Computed values

r2SCAN+rVV10+SOC predicts that Sn2Zr4CN(11-20) surface (P-3m1, no. 164) (t_film = 8.3 Å) (remark: doubtful: it includes the strain energy of another functional's geometry) has a surface energy of 2.0 J/m².
DFT-r2SCAN predicts that La4SnSbSe2 (P2/m) (remark: doubtful) has a density of states within about 0.4 eV of the Fermi level of 0.324 states/eV per atom.
DFT-PBEsol predicts that GaPtSr(11-20) surface (P-6m2, no. 187) (t_film = 6.5 Å) (remark: doubtful) has a density of states within about 0.2 eV of the Fermi level of 0.599 states/eV per atom.
DFT (LDA) gives the (001) surface of BiInO3 (Pnma) (8.4 Å film) (remark: doubtful: it includes the strain energy of another functional's geometry) a surface energy of 1.2 J/m².
r2SCAN+D3(BJ)-ATM gives Al4CN2O (I-42m, no. 121) a calculated widest gap near the Fermi level of 2.478 eV and a calculated gap between filled and empty levels of 2.478 eV.
HSE06+D3 gives a nanosheet of ScSb3Se4Te2 (Pm, no. 6) (N = 2 layers) a calculated smallest direct gap of 0.632 eV.
r2SCAN-L predicts that GaCd2LiSe4 (I-42m, no. 121) has a formation energy of -0.9 eV per atom.
DFT-r2SCAN predicts that a germanium-for-silicon substitution in WSi (P4/nmm, no. 129) (substitution level 1/16) has a density of states within about 0.4 eV of the Fermi level of 0.263 states/eV per atom.
AM05 predicts that Ag4Au4Al (Cm) (remark: doubtful: it includes the strain energy of another functional's geometry) has an energy of mixing from Ag8Al and Au8Al in the I4/mmm structure of -45.84 meV/atom.
DFT-PBEsol predicts that the neutral hydrogen interstitial in Zr8C4O3 (C2/m, no. 12) (pure-element reservoirs, 30-atom supercell) has a formation energy of -0.7 eV.
DFT-PBEsol predicts that the (100) surface of BeHg3Te4 (I-42m) (12.6 Å film) (remark: doubtful: the cells may differ in a second way, such as a distortion that only some of them made, so their differences needn't come from the stated change) has an electron affinity of 4.3 eV.
DFT-r2SCAN predicts that CrInO3(001) surface (Pnma, no. 62) (t_film = 7.7 Å) (remark: not the ground state) has a surface energy of 1.7 J/m².
DD-r2SCANH predicts that Zn2MgTe3 (P21, no. 4) has a calculated widest gap near the Fermi level of 2.917 eV and a calculated gap between filled and empty levels of 2.917 eV.
DFT-HSE06 predicts that HfGe4SiN8 (R3m, no. 160) has a calculated widest gap near the Fermi level of 2.738 eV and a calculated gap between filled and empty levels of 2.738 eV.
DFT-HSE06 gives AlGaNP(110) surface (Pmc21, no. 26) (t_film = 6.1 Å) a calculated smallest direct gap of 3.438 eV.
DFT-r2SCAN predicts that Cu2GeS3 (Fdd2, no. 43) has a lattice constant a of 7.462 Å, a lattice constant b of 22.41 Å, a lattice constant c of 10.48 Å, a density of 4.484 g/cm³, a mean distance to the nearest neighbour of 2.247 Å and a shortest distance between two atoms of 2.204 Å. Measurements on Cu2GeS3 (α, tetragonal) find a density of 4.43 g/cm³ (calculated from X-ray cell).
DFT-HSE06 gives a sulfur-for-selenium substitution (3-fold site) in a sheet of HfSe3 (substitution level 1/48) an ionization potential of 5.8 eV.
DFT-r2SCAN predicts that AlMo6Ti2(001) surface (C2/m, no. 12) (t_film = 9.6 Å) has a surface energy of 2.8 J/m².
SCAN+rVV10 predicts that the neutral oxygen vacancy in H4FeO2Br2 (C2/m, no. 12) (pure-element reservoirs, 36-atom supercell) (remark: doubtful: it includes the strain energy of another functional's geometry) has a formation energy of 3.8 eV.
BLYP predicts that Zn2RuY (I4/mmm, no. 139) has a density of states within about 0.4 eV of the Fermi level of 0.375 states/eV per atom.
DFT (LDA) predicts that Zr4Mg5 (I4/mmm, no. 139) has a density of states within about 0.2 eV of the Fermi level of 0.741 states/eV per atom.
AM05 gives Al4FeLa(001) surface (Pmma, no. 51) (t_film = 20.7 Å) (remark: doubtful: it includes the strain energy of another functional's geometry) a surface energy of 1.3 J/m².
HSE06+D3 predicts that a nanosheet of ordered Zr0.75Ti0.25S2 (R-3m, no. 166) (N = 2 layers) has a cleavage energy of 0.2 J/m².
DFT-r2SCAN gives TaWSi (Ima2) a density of states within about 0.2 eV of the Fermi level of 0.645 states/eV per atom.